(10-11) Ni₂AuIn₄ surface in #166, 10.7 Å thick layer
functional: PET-OMat-S (machine-learned potential)
specific surface energy: 0.65 J m-2

(001) Ti₅TaRu₆ surface in #71, 19.5 Å thick layer
functional: DFT (r2SCAN)
specific surface energy: 2.66 J m-2

(110) MgRu₂Al₃ surface in #123, 8.7 Å thick layer
functional: DFT (LDA)
remark: doubtful: it includes the strain energy of another functional's geometry
specific surface energy: 1.95 J m-2

(100) Mg₂SnSiP₄ surface in #82, 14.5 Å thick layer
functional: DFT (LDA)
remark: doubtful: it includes the strain energy of another functional's geometry
specific surface energy: 1.04 J m-2

Pb5SSe2Te2 in C2/m, (010) surface, 6.6 Å film
functional: DFT-PBEsol
specific surface energy: 0.54 J m-2

(11-20) TiCrC surface in #160, 10.3 Å thick layer
functional: MACE-MPA-0 (machine-learned potential)
specific surface energy: 2.61 J m-2

(11-20) Zr₃NbAl₂C₂ surface in #156, 8.1 Å thick layer
functional: PET-OMAD-S (machine-learned potential)
specific surface energy: 2.16 J m-2

(100) HfIr₈ surface in #139, 8.2 Å thick layer
functional: r²SCAN+SOC
remark: doubtful: it includes the strain energy of another functional's geometry
specific surface energy: 3.09 J m-2

(10-10) Zr₆SnBi₂ surface in #189, 20.0 Å thick layer
functional: hybrid DFT (HSE06)
remark: doubtful: it includes the strain energy of another functional's geometry
specific surface energy: 1.43 J m-2

SrO2 in Cmcm, (100) surface, 10.3 Å film
functional: DFT (LDA)
remark: doubtful: it includes the strain energy of another functional's geometry
specific surface energy: 0.54 J m-2

(101) LuPb₂ surface in #139, 14.5 Å thick layer
functional: PET-MAD-S 1.6 (machine-learned potential)
specific surface energy: 0.60 J m-2

(100) LaPtAuSi₂ surface in #129, 8.6 Å thick layer
functional: SCAN+rVV10
remark: doubtful: it includes the strain energy of another functional's geometry
specific surface energy: 1.61 J m-2

ScPd7Ge2 in I4/mmm, (100) surface, 4.0 Å film
functional: SevenNet-l3i5 (machine-learned potential)
specific surface energy: 1.14 J m-2

(111) Ti₃Ga surface in #221, 11.5 Å thick layer
functional: SG4
specific surface energy: 2.16 J m-2

(110) Ti₆C₃N₂ surface in #12, 13.0 Å thick layer
functional: DFT (r2SCAN)
specific surface energy: 2.92 J m-2

(100) VOF surface in #92, 9.2 Å thick layer
functional: DFT-PBEsol
specific surface energy: 0.99 J m-2

SrB2C2 in I4/mcm, (101) surface, 8.9 Å film
functional: DFT (r2SCAN)
specific surface energy: 1.23 J m-2

(101) IrPtSn₄ surface in #123, 14.8 Å thick layer
functional: hybrid DFT (HSE06)
remark: doubtful: it includes the strain energy of another functional's geometry
specific surface energy: 0.74 J m-2

(11-20) AgCu₂ surface in #151, 8.4 Å thick layer
functional: HSEsol
remark: doubtful: it includes the strain energy of another functional's geometry
specific surface energy: 1.38 J m-2

(001) Pd₄P surface in #88, 8.3 Å thick layer
functional: r²SCAN+SOC
remark: doubtful: it includes the strain energy of another functional's geometry
specific surface energy: 1.55 J m-2

(110) BeSiSb₂ surface in #122, 10.2 Å thick layer
functional: LAK
remark: doubtful: it includes the strain energy of another functional's geometry
specific surface energy: 0.85 J m-2

(100) Fe₃Pt surface in #139, 7.3 Å thick layer
functional: hybrid DFT (HSE06)
remark: doubtful: it includes the strain energy of another functional's geometry
specific surface energy: 1.89 J m-2

(010) CaMg₂S₃ surface in #71, 13.5 Å thick layer
functional: DFT (LDA)
remark: doubtful: it includes the strain energy of another functional's geometry
specific surface energy: 0.53 J m-2

(100) Ba₂InO₃F surface in #129, 6.2 Å thick layer
functional: MACE-MPA-0 (machine-learned potential)
specific surface energy: 0.74 J m-2